{"compound": "thermal ALD of MoSi2 on Si-terminated hexagonal MoSi2(10-11) from MoH2Cp2, then SiHCl3, then H2", "system": "doses: 10 Pa for 2 s then 100 Pa for 10 s then 100 Pa for 10 s, with 5 s purges", "method": "a mean-field microkinetic model on optB88-vdW//rev-vdW-DF2 (worse than guessing on published processes)", "remark": "this model missed its lab check; growth from the precursor alone may be false; the model has no sink for the precursor's carbon, so any that stays limits growth; some by-products' volatility is assumed; self-limited growth, off the film's composition, with solid C favoured", "net Mo gain per ALD cycle at a substrate temperature of 400 °C [atoms/nm²]": 1.4, "net Si gain per ALD cycle at a substrate temperature of 400 °C [atoms/nm²]": 0.73}